According to BEEF-vdW, Ba2Pd3Ga (Pmm2) (lattice fixed to that of Ba2Au3Ga) has an electronic DOS in a window of about ±0.2 eV centered on the Fermi energy of 0.503 states/eV per atom.
At the PBEsol level, AlGa3P3As (Pm) shows a transverse sound velocity vt of the polycrystalline aggregate of 3.440 km s⁻¹ and a Debye characteristic temperature from elastic data of 413.6 K.
At the PET-OMat-S (machine-learned potential) level, CaAuLiGe2 (I-4m2) shows a volume per atom of 19.9 A^3/atom.
Experiment gives Al2O3 (P63/mmc) a = 5.63 Å (χ) and a density of 3.35 g/cm³ (χ). At the r2SCAN level, aluminum oxide (P63/mmc) shows an a of 3.007 Å, a lattice parameter c of 11.52 Å, a theoretical density of 3.756 g/cc, a mean NN distance of 1.864 Å, a shortest Al–X distance (X in the first shell) of 1.736 Å and a maximum first-shell Al–neighbour separation r_max of 1.974 Å.
At the PET-OMAD-S (machine-learned potential) level, Cd2Hg2ZnSe5 (Cm) (ε_biax = +0.75% in the (001) plane) (remark: without LO-TO splitting) shows a top zone-centre optical mode of 206 1/cm.
At the PBEsol level, Ba2PbSrO4 (Cmmm) (remark: doubtful) shows a directional harmonic mean hole mass ⟨1/mh*⟩⁻¹ of 0.937 m₀.
At the r2SCAN level, MgZn2SSe2 (I-4m2) (+3% biaxial strain parallel to (100), zero out-of-plane strain) shows a mean NN distance of 2.470 Å, a shortest Se–X distance (X in the first shell) of 2.489 Å and a maximum first-shell Se–neighbour separation r_max of 2.603 Å.
According to HSE06, K2Na2PbO4 (C2/m) has a volume per atom of 16.9 A^3/atom.
Experiment gives SrRuO3 (Pnma) a band gap of 0 eV (a metal, no gap). According to WC, tetragonal SRO (I4/mcm) has a theoretical band-gap energy of 0.00 eV.
At the HSE06 level, In2Al3As4P (R3m) (remark: doubtful: it includes the strain energy of another functional's geometry) shows a formation energy from the elements of -0.50 eV/atom.
At the LDA level, Sc2Zn3Ge (R-3m) shows a theoretical band-gap energy of 0.00 eV.
At the PBEsol on HSE06 bands+SOC level, In2AlBN4 (I-4) shows a μh,ab (300 K) of 44.88 cm² V⁻¹ s⁻¹, a hole mobility parallel to c at T = 300 K of 33.53 cm² V⁻¹ s⁻¹, a longitudinal hole mobility μh (along the stress, T = 300 K) of 44.88 cm² V⁻¹ s⁻¹ and a μp (⊥ stress, avg., 300 K) of 39.21 cm² V⁻¹ s⁻¹.
According to PBEsol, Zr3InN (Pm-3m) has a min. optical phonon freq. at Γ (imag. as negative) of 137.8 1/cm.
According to r2SCAN, CaSn2Sb (P4/mmm) has a min. optical phonon freq. at Γ (imag. as negative) of 30.75 1/cm.
According to SCAN+rVV10, WZr3Se4Te4 (P3m1) has an electronic DOS in a window of about ±0.4 eV centered on the Fermi energy of 0.445 states/eV per atom.
According to r2SCAN, Si3Ge2Sn (I-4m2) (-1.2% uniaxial strain along [001]) has an average transverse strain of 0.341 %.
At the PBEsol level, Nb4AuAlC2 (P-6m2) (remark: without LO-TO splitting) shows a top zone-centre optical mode of 658 1/cm.
At the evGW0@r2SCAN level, SrInGaSnO6 (R3) shows a theoretical lowest direct band-gap energy E_dir of 3.839 eV.
At the HISS level, Ge4SSeTe2 (R3m) (at a pressure of 1.5 GPa) shows a volume per atom of 24.0 A^3/atom.
At the HSE06 level, NaBeAs (P-6m2) shows a theoretical band-gap energy of 1.04 eV.
According to r2SCAN, PdRhIn2 (P4/mmm) has a resistivity ρ at 300 K of 14.7 uOhm cm.
According to mBJ, AgMg2GaS4 (I-42m) has a directional harmonic mean hole mass ⟨1/mh*⟩⁻¹ of 2.507 m₀.
According to PBEsol, ScMnAsO (P4/nmm) (+1% biaxial strain parallel to (001), zero out-of-plane strain) has an electronic DOS in a window of about ±0.2 eV centered on the Fermi energy of 0.363 states/eV per atom, a spin polarisation in the vicinity of the Fermi level of -41.33 %, a highest spin magnetic moment among all atomic sites of 1.703 μ_B, a strain energy per atom of 2.611 meV/atom and an average in-plane stress (tensile positive) of 2.829 GPa.
According to PET-OMAD-S (machine-learned potential), Ta3NbAsBi3 (Cm) has a VRH shear modulus G of 55.09 GPa, a VRH Young's modulus of 144.5 GPa, an isotropic Poisson ratio (VRH) of 0.312, a polycrystalline P-wave velocity of 3.908 km s⁻¹, a transverse sound velocity vt of the polycrystalline aggregate of 2.044 km s⁻¹ and a Debye characteristic temperature from elastic data of 246.5 K.
According to PBEsol, In2Ga3As4Sb (R3m) (lattice fixed to that of In2Ga3P4Sb) has a min. optical phonon freq. at Γ (imag. as negative) of 29.62 1/cm.
According to PET-OMAD-S (machine-learned potential), AuCu4In (P3m1) (remark: without LO-TO splitting) has a top zone-centre optical mode of 238 1/cm.
At the rVV10 level, W3S5Te (Cm) shows a volume per atom of 20.1 A^3/atom.
At the LDA level, BaCaScTaO6 (F-43m) (remark: doubtful: the cell and its end members may not have kept one structure) shows a formation energy referenced to the Fm-3m phases of Ba2ScTaO6 and Ca2ScTaO6 of 9.543 meV/atom.
At the r2SCAN level, GaAlB3N5 (R3m) shows a volume per atom of 7.9 A^3/atom.
At the PET-OMat-S (machine-learned potential) level, B3Al2N3P2 (R3m) shows a volume per atom of 10.4 A^3/atom.
According to r2SCAN+D3(BJ), LaH2Br (R-3m) (at 1.5 GPa) has a min. optical phonon freq. at Γ (imag. as negative) of 45.65 1/cm.
According to r2SCAN+rVV10, PbCdS2 (P3m1) has a formation energy from the elements of -0.68 eV/atom.